When one impact of a neutral 75 eV Ar atom on Si(100)-2×1 fully covered by F-Si-Si-F dimers (normal incidence, aimed at a point 0.1 Å from the middle of the widest gap between the top atoms, trajectory passing 1.89 Å from a Si atom 1.2 Å below the top and 0.15 Å from a Si atom 2.5 Å below the top, slab at 0 K, depth measured down from the host's highest atom, negative above it) is calculated with r²SCAN molecular dynamics (remark: one trajectory, not a mean), the projectile's kinetic energy 504.9 fs into the simulation is 0.14 eV.

When one impact of a neutral 25 eV Ar atom on single-silanol α-cristobalite SiO<sub>2</sub>(101) (4.9 nm⁻²) dosed with 2.5 nm⁻² HF (0° off-normal, 0 K slab, initial line of flight 1.30 Å from O (z = 1.1 Å) and 0.26 Å from Si (z = 2.1 Å), depth z positive into the slab from the outermost host atom) is calculated with r²SCAN molecular dynamics (remark: one trajectory, not a mean), the projectile's kinetic energy 1.2 fs into the simulation is 25.01 eV, the projectile's kinetic energy 7.1 fs into the simulation is 24.95 eV, the projectile's kinetic energy 13 fs into the simulation is 24.81 eV, the projectile's kinetic energy 18.9 fs into the simulation is 24.56 eV, the projectile's kinetic energy 24.9 fs into the simulation is 23.90 eV and the projectile's kinetic energy 30.9 fs into the simulation is 20.54 eV.

When one impact of a neutral 50 eV Ar atom on fluorinated monoclinic HfO2(-111), with 18.3 F per nm², after adding 6.1 HF per nm² (incident along the normal, aimed at a point 0.1 Å from the highest Hf atom, on a line that passes 1.11 Å from F 1.6 Å above the top and 1.72 Å from F 1.2 Å above the top, slab at 0 K, at the moment of the greatest force on the projectile) is calculated with r²SCAN molecular dynamics (remark: the total energy wasn't well conserved; one trajectory, not a mean), the projectile KE is 4.42 eV.

When one impact of a neutral 25 eV Ar atom on substrate-free graphene (incident along the normal, aimed at a point 0.1 Å from the highest C atom, on a line that passes 0.10 Å from C at the top and 1.36 Å from C at the top, slab at 0 K, depths below the host's highest atom, negative above it) is calculated with r²SCAN molecular dynamics (remark: one trajectory, not a mean), the projectile's kinetic energy 71.9 fs into the simulation is 1.23 eV and the projectile's kinetic energy 95.3 fs into the simulation is 1.50 eV.

We ran r²SCAN molecular dynamics on one impact of a neutral 50 eV Ar atom on bare Ge(100) p(2x2) slab with tilted dimers (normal incidence, aimed at a point 0.1 Å from the middle of the widest gap between the top atoms, trajectory passing 1.88 Å from a Ge atom 1.6 Å below the top and 0.26 Å from a Ge atom 3.0 Å below the top, slab at 0 K, depth measured down from the host's highest atom, negative above it) (remark: one trajectory, not a mean) and found that its projectile's kinetic energy 28.4 fs into the simulation is 8.61 eV, its projectile's kinetic energy 58.1 fs into the simulation is 4.88 eV, its projectile's kinetic energy 84.4 fs into the simulation is 5.02 eV, its projectile's kinetic energy 122.5 fs into the simulation is 5.42 eV and its projectile's kinetic energy 147.9 fs into the simulation is 5.43 eV.

When one impact of a neutral 25 eV Ne atom on a-Si<sub>3</sub>N<sub>4</sub> with F and NH after structural rearrangement (θ = 0°, impact point 0.1 Å from the uppermost Si atom, impact parameter 0.69 Å to an F at +0.6 Å and 0.10 Å to an Si at −0.8 Å relative to the top, T<sub>s</sub> = 0 K, depth positive below the highest host atom, negative above) is calculated with r²SCAN molecular dynamics (remark: one trajectory, not a mean; a learned potential made the glass), the projectile's kinetic energy 31.6 fs into the simulation is 5.15 eV, the projectile's kinetic energy 40.6 fs into the simulation is 5.43 eV, the projectile's kinetic energy 49.6 fs into the simulation is 4.89 eV, the projectile's kinetic energy 64.6 fs into the simulation is 0.65 eV and the projectile's kinetic energy 87.1 fs into the simulation is 0.82 eV.

When one impact of a neutral 15 eV Ar atom on GaN(0001) with three Cl for every four top Ga atoms (normal incidence, aimed 0.1 Å from the highest Ga atom, on a line passing 1.78 Å from Cl 1.8 Å above the top and 1.85 Å from Cl 1.8 Å above the top, slab at 0 K, depth measured below the host's highest atom, negative above it) is calculated with r²SCAN molecular dynamics (remark: one trajectory, not a mean), the projectile's kinetic energy 1.3 fs into the simulation is 15.03 eV, the projectile's kinetic energy 8.9 fs into the simulation is 14.93 eV, the projectile's kinetic energy 16.6 fs into the simulation is 14.14 eV, the projectile's kinetic energy 24.8 fs into the simulation is 11.14 eV, the projectile's kinetic energy 30.4 fs into the simulation is 8.18 eV and the projectile's kinetic energy 34.6 fs into the simulation is 6.57 eV.